First-principles data

CoNi2Si6 (space group No. 71) (+1% uniaxial strain parallel to [010]) was studied in PBEsol, where its density of states within about 0.2 eV of the Fermi level equals 0.148 states/eV per atom, its energy relative to the unstrained cell equals 0.427 meV/atom and its uniaxial stress, positive in tension equals 1.203 GPa.